* ScTa2VRu4 (P4/mmm): hybrid DFT (HSE06) (remark: doubtful: it includes the strain energy of another functional's geometry) energy of mixing from ScV3Ru4 and ScTa3Ru4 in the P4/mmm structure -137.9 meV/atom